DFT results

Q: What does GGA-PBEsol give for Na2OsCl6 (R-3)?
A: The net magnetization is 0.2 μ_B/atom.

Task: estimate the PET-OMat-S (machine-learned potential) result for BiSn2Au (P4/mmm).
Answer: lowest q = 0 optical phonon frequency ν_opt (minus sign if imaginary) 20.50 cm-1

Task: estimate the GGA-PBEsol result for ilmenite zinc metastannate (-3% strain along [0001], no Poisson relaxation).
Answer: harmonic average of the effective mass of holes over crystal directions 2.685 m0, strain energy 7.447 meV atom⁻¹ and uniaxial stress σ (positive in tension) -6.734 GPa

Task: estimate the r²SCAN result for La3Ca3As2PS3 (Cm) (in the unit cell of Ca3Y3As2PS3) (remark: doubtful).
Answer: electron effective mass m* 0.30 m0